{"compound": "KI₅O₁₂", "space_group": "C2, No. 5", "method": "r2SCAN", "remark": "without LO-TO splitting", "highest optical phonon frequency at Γ [cm-1]": 818}